Computed values

formula, symmetry, method, result
SrLuInO4, Pnma, HSE06 hybrid DFT, calculated band gap Eg 4.58 eV
Si primary knock-on atom in Si under +2.5% strain, -, "PBE (frozen lattice)", minimum recoil energy for displacement 7.98 eV; barrier to recombination 0.269 eV